Simulation summary

With r2SCAN+rVV10, we obtain for a polar tetragonal (P4mm) PbTiO3(001) slab between the (001) faces of two short-circuited platinum electrodes (17 cation planes thick, terminated by PbO, fcc platinum strained to the film, atomically sharp single-domain model, Ba in place of all outermost cations at the top interface, polarized away from the top interface, planes counted from the interface the polarization leaves) (remark: not checked against measurements) an out-of-plane polar cation-anion offset in cation plane 13 of 0.42 Å, an out-of-plane polar cation-anion offset in cation plane 14 of 0.32 Å, an out-of-plane polar cation-anion offset in cation plane 15 of 0.43 Å, an out-of-plane polar cation-anion offset in cation plane 16 of 0.32 Å and an out-of-plane polar cation-anion offset in cation plane 17 of 0.44 Å.